Computed values

r2SCAN+rVV10 predicts that a monoclinic iridium telluride IrTe3(102) slab (P21/c, no. 14) has a surface energy of 0.61 J/m².
hybrid DFT (HSE06) predicts that rhombohedral magnesium indium chloride MgIn2Cl6 (R3, no. 146) has a computed least direct gap of 3.17 eV and a computed band gap with spin-orbit coupling of 2.22 eV.
DFT (r2SCAN) gives a rhombohedral intermetallic Y2MnCo3(10-11) slab (R-3m, no. 166) a surface energy of 1.49 J/m².
strained cells' levels (r2SCAN, without spin-orbit coupling) predicts that tetragonal AuBeCuGeTe4 (I-4, no. 82) (temperature: 600, bands: hse06, carriers: electrons, doping: 19) has an electrons' deformation potential of 4.5 eV.
DFT (r2SCAN) gives monoclinic Nb4CN2 (P2/m, no. 10) a volume of 12.1 Å³ per atom.
r2SCAN+rVV10 gives chalcopyrite-type CuPN2 a shear modulus of 108 GPa and a Young's modulus of 280 GPa.
r2SCAN+U predicts that BaThV2O6 (P21/m) has an energy of formation of -3.17 eV per atom.
DFT (LDA) gives LiO2 (R-3m) a net moment of 0.00 μB per atom.
DD-RSH-CAM with spin-orbit coupling predicts that CsBiSc2O6 (R-3) has a computed band gap of 5.67 eV.
an optimally tuned hybrid (PBE-based, with a spin-orbit correction) gives trigonal MoHgAsPSe2 (P3m1, no. 156) a computed excess of the least direct gap over the band gap, by the optimally tuned hybrid of 0.00 eV.
r2SCAN with the coupling to phonons predicts that hexagonal yttrium indium nitride Y4InN3 (P63/mmc, no. 194) (spin-orbit: if heavy) has a Sommerfeld coefficient γ in r2SCAN, with any correction for spin-orbit coupling of 5.90 mJ/(mol K²).
hybrid DFT (HSE06) predicts that chalcopyrite zinc germanium nitride (temperature: 300) has a lattice thermal conductivity along c at 300 K by the Boltzmann equation in HSE06 of 70.64 W/(m K).